bare Mo(110) vs. a-SiO₂ (4.1 OH/nm²), initial uptake of tricarbonyl(trimethylenemethane)ruthenium after the inhibitor ethanol (100 Pa; a layer with a one-molecule gap in each cell wherever it stays), precursor at 10 Pa by transition-state theory on rev-vdW-DF2//r2SCAN+rVV10 (no better than guessing on published processes) (remark: this method missed its lab check on sticking probabilities; first steps on ideal surfaces, not a film's selectivity; one patch of a glass that a learned potential made; the limits are for a further step that takes 1 s or no time; the reference surface relaxed to a lower form; the slab has a lower form; this approach missed its lab check on selectivity; uptake on Mo(110) is rough) → lower bound on log10 of the ratio of uptake rates, Mo(110) to SiO₂, at 250 °C -5.1, lower bound on log10 of the ratio of uptake rates, Mo(110) to SiO₂, at 350 °C -4.3, upper limit of the common logarithm of the uptake rate on Mo(110) divided by that on SiO₂, 250 °C -2.7, upper limit of the common logarithm of the uptake rate on Mo(110) divided by that on SiO₂, 350 °C -0.2